Computed values

- ZrGe2O6 (C2/c): G₀W₀@r2SCAN (with r2SCAN's spin-orbit coupling added) theoretical minimum direct band gap (G0W0+SOC) 7.08 eV, theoretical offset of the smallest direct gap above the band gap in G0W0 with SOC 0.00 eV
- Ti4CrGe3 (P-31m): DFT-r2SCAN elastic shear modulus 84 GPa, modulus of elasticity 207 GPa
- Gd7TmGa8O24 (Cm): DFT-r2SCAN bulk modulus B_0 198 GPa
- K2SnTe3 (P-1): r2SCAN+rVV10 elastic shear modulus 6 GPa, modulus of elasticity 16 GPa
- ordered In0.875Al0.125P (F-43m), (110)-oriented surface: band alignment in G0W0 (on r2SCAN's bands) quasiparticle ionisation energy (IE) from G_0W_0 6.09 eV, electron affinity χ at the G_0W_0 level 4.34 eV, E_CBM − E(H⁺/H₂) at pH 7 (G0W0, vacuum energy scale) -0.31 eV, depth of the G₀W₀ valence band maximum below the water oxidation level at pH 7 0.83 eV, lesser of the water reduction and oxidation margins at pH 7 from G_0W_0 band edges of the most stable face -0.31 eV
- Ba3SbI3 (I4_132): r2SCAN+rVV10 ρ_calc 4.44 g/cm³, energy relative to competing phases 20 meV/atom, cohesive energy 3.81 eV/atom
- LaCCl (C2/m): r2SCAN+rVV10 bulk modulus B_0 33 GPa
- Fe6CoSi (P4/mmm), interstitial F: DFT-r2SCAN volume occupied by a single inserted F atom 17.2 Å3, change in total magnetization of the cell upon insertion of one F atom 2 μB
- Zn2WO4 (C2/c), rhodium incorporated on the tungsten sublattice (RhW): the study of a defect (r2SCAN, against HSE06's band edges, with one trapped carrier's self-interaction removed) defect formation energy for a midgap Fermi level, minimized over the allowed atomic chemical potentials 5.89 eV, defect formation energy at mid-gap on the lowest-energy site under the most favorable growth conditions 5.89 eV
- Sr16CuCr7Sb8O48 (I4/m): r2SCAN+U (remark: the magnetic order is undecided) net spin moment 0.2 Bohr magnetons per atom
- GdCrTeO6 (P-31c): DFT-r2SCAN atomic volume 13 Å^3/atom
- BaPd2As2 (P4/mmm): DFT-r2SCAN heat of formation -0.8 eV/atom
- PrRh2Ge2 (I4/mmm), (103)-oriented surface: DFT-r2SCAN workfunction 4.1 eV
- KTl(CN)4 (potassium tetracyanothallate(III)) (I4_1/a): DFT-HSE06 theoretical bandgap 7.2 eV
- ScTi (Pbcm): DFT-r2SCAN heat of formation 0.0 eV/atom
- SrCu4Al2 (I4/mcm), (100) surface: DFT-r2SCAN (remark: on (100), C next to Al and Sr, H to Cu and Sr) r2SCAN energy of CH4 fragments coadsorbed on neighboring sites -0.45 eV
- YCuW2O8 (P2/c): DFT-HSE06 heat of formation -2.3 eV/atom
- CeCu2Ge2 (I4/mmm), (103)-oriented surface: DFT-r2SCAN adsorption energy of H2O calculated with the r²SCAN functional -0.71 eV, adsorption energy of NH3 calculated with the r²SCAN functional -0.88 eV, H2O adsorption energy minus NH3 adsorption energy with the r2SCAN meta-GGA functional 0.17 eV
- Cu2GaSe2S (Cc): DFT-r2SCAN elastic shear modulus 27 GPa, modulus of elasticity 72 GPa
- HgIBr (mercury(II) bromide iodide) (Cmc2_1), (111)-oriented surface: r2SCAN+rVV10 surface energy 0.2 J/m^2
- Ti4WC5 (R-3m): DFT-r2SCAN surface energy of the most stable facet and termination 1.62 J/m^2, work function ϕ of the energetically favoured termination of the easiest-to-form crystal face 4.07 eV
- 2H-copper aluminum oxide (P6_3/mmc): DFT-HSE06 theoretical smallest valence-to-conduction band separation at the same k-point 3.94 eV
- Bi31CoO32Se16 (P4mm): DFT-r2SCAN heat of formation -1.0 eV/atom
- GaO (gallium monoxide) (Imm2), (110)-oriented surface: DFT-r2SCAN E_vac − E_VBM 5.8 eV
- Sr2TaN3 (C2/c): DFT-r2SCAN net spin moment 0.0 Bohr magnetons per atom
- In16Ge15OsTe48 (P31m): r2SCAN+rVV10 elastic shear modulus 15 GPa, modulus of elasticity 38 GPa
- K2Na2OBr2 (I4/mmm): evGW0 from r2SCAN lowest direct quasiparticle bandgap at the evGW₀ level 4.59 eV
- ordered Mg0.5Zn0.5O (Pna2_1), (010)-oriented surface: r2SCAN+rVV10 surface energy 1.5 J/m^2
- Li7NbO6 (R3), (0001)-oriented surface: DFT-r2SCAN (remark: on the second side of (0001), C next to Li, H to Li and O) r2SCAN activation energy for dissociation of adsorbed CH4 1.10 eV, CH4 dissociation barrier starting from the gas-phase molecule at the r2SCAN level 0.996 eV, transition-state (TS) energy for CH4 splitting at the r2SCAN level 1.00 eV
- Cu3Ge (copper germanide) (Pm-3m): DFT-r2SCAN net spin moment 0.0 Bohr magnetons per atom
- SrCu2Ga (R-3m): DFT-r2SCAN elastic shear modulus 28 GPa, modulus of elasticity 73 GPa
- Ba5Ga4Se10 (Fmm2): DFT-r2SCAN heat of formation -1.6 eV/atom